DFT results

[r²SCAN+rVV10//rev-vdW-DF2] BH2OC(CH3)(CHC(CH3)(O))* on Mo(321) (remark: the same calculation in rev-vdW-DF2 missed its lab check on binding energies): G_ads (harmonic), 10 Pa, 200 °C = -2.69 eV, G_ads (harmonic), 10 Pa, 300 °C = -2.38 eV, G_ads (harmonic), 10 Pa, 400 °C = -2.08 eV
[rev-vdW-DF2] CH3CHCH2/C49-TiSi2(021) (Si-terminated, a < c < b) (remark: this method missed its lab check on binding energies): G_ads (harmonic), 10 Pa, 200 °C = 0.21 eV, G_ads (harmonic), 10 Pa, 300 °C = 0.48 eV, G_ads (harmonic), 10 Pa, 400 °C = 0.75 eV
[RPBE//rev-vdW-DF2] atomic F adsorbed on Ni/Si-terminated NiSi(010) (axes b < a < c) (remark: the same calculation in rev-vdW-DF2 missed its lab check on binding energies): G_ads (harmonic), 10 Pa, 200 °C = -3.97 eV, G_ads (harmonic), 10 Pa, 300 °C = -3.76 eV, G_ads (harmonic), 10 Pa, 400 °C = -3.55 eV
[rev-vdW-DF2] CH3Cl adsorbed on Si-terminated TiSi(210) (axes b < c < a) (remark: this method missed its lab check on binding energies): G_ads (harmonic), 10 Pa, 200 °C = 0.39 eV, G_ads (harmonic), 10 Pa, 300 °C = 0.61 eV, G_ads (harmonic), 10 Pa, 400 °C = 0.82 eV